Calculated properties

clean Si(001)-2×1, reaction SiH2Cl2(g) → SiHCl2* + H* (dissociative adsorption) at neighbouring atoms of two dimers in one row (bare Si and bare Si), 2.36 nm² cell by transition-state theory on r2SCAN+rVV10 (remark: this method missed its lab check on barriers; the path was followed in a higher electronic state) -> log10 of the number of barrier crossings per second per free site from the gas at 1 Torr, 400 °C 1.9, log10 of the number of barrier crossings per second per free site from the gas at 1 Torr, 600 °C 1.8, log10 of the number of barrier crossings per second per free site from the gas at 1 Torr, 800 °C 1.8, log10 of the number of barrier crossings per second per free site from the gas at 1 Torr, 1000 °C 1.9, log10 of the rate coefficient in s⁻¹ for crossing the barrier out of the adsorbed state at 400 °C 10.1, log10 of the rate coefficient in s⁻¹ for crossing the barrier out of the adsorbed state at 600 °C 10.5
α-cristobalite SiO2(101) surface with 4.9 single silanols/nm², etch step (*O)2GeF2 + H2O(g) → (*O)GeF2(OH) + *OH (H2O breaking the Ge-O back bond; once the site has reacted with 1 HF; Ge in place of the reacting Si atom), 1.63 nm² cell by transition-state theory on HSE06-D3(BJ)//r2SCAN+rVV10 with a CCSD(T) cluster correction (remark: r2SCAN+rVV10 missed its lab check on barriers) -> decadic logarithm of the barrier-crossing frequency per vacant site in s⁻¹ from the gas at 1 Torr and 25 °C -5.5, decadic logarithm of the barrier-crossing frequency per vacant site in s⁻¹ from the gas at 1 Torr and 250 °C -2.7, decadic logarithm of the barrier-crossing frequency per vacant site in s⁻¹ from the gas at 1 Torr and 600 °C -1.1, common logarithm of the rate coefficient in s⁻¹ for crossing the barrier from the adsorbed state at 25 °C 1.5, common logarithm of the rate coefficient in s⁻¹ for crossing the barrier from the adsorbed state at 250 °C 6.3